Computed values

| Crystal | Space group | Method | Remark | E$_{mix}$ (ref. PbCd$_{2}$SeTe$_{2}$ and PbHg$_{2}$SeTe$_{2}$, both Cm) [meV/atom] |
|---|---|---|---|---|
| ordered PbCd$_{1.5}$Hg$_{0.5}$SeTe$_{2}$ | Cm | LAK | doubtful: it includes the strain energy of another functional's geometry | -1.646 |
| ordered PbCd$_{0.5}$Hg$_{1.5}$SeTe$_{2}$ | Cm | LAK | doubtful: it includes the strain energy of another functional's geometry | 3.879 |